Task: estimate the DFT-PBEsol result for Y5Cu4Al (space group P4/mmm) (on the lattice of Sc5Cu4Al).
Answer: density of states within about 0.2 eV of the Fermi energy 0.540 states/eV per atom, isotropic shear modulus μ (Hill approximation) 51.40 GPa, E$_{VRH}$ 138.5 GPa, elastic stiffness c11 189.9 GPa, elastic stiffness c12 127.1 GPa and elastic stiffness c13 134.5 GPa

Task: estimate the DFT (LDA) result for Ga2TeS (space group P3m1) (P3m1 order with 17% unlike pairs) (remark: doubtful: it includes the strain energy of another functional's geometry).
Answer: energy per atom referenced to the P63mc atomic arrangement 0.629 meV per atom

Task: estimate the DFT (r2SCAN) result for Pt1 V1 (space group P4/nmm, No. 129).
Answer: density 14.10 g/cm³, mean nearest-neighbour distance 2.559 angstrom, unit-cell edge length a 3.174 angstrom, c-axis length 5.752 angstrom and average distance from the Pt site to its 14 nearest neighbors 2.861 angstrom

Q: What does DFT (r2SCAN) give for Co8 Nb3 Sc1 (space group R3m, No. 160) (on the lattice of ScZr3Co8)?
A: The mean nearest-neighbour distance is 2.537 angstrom and the average distance from the Nb site to its 16 nearest neighbors is 2.858 angstrom.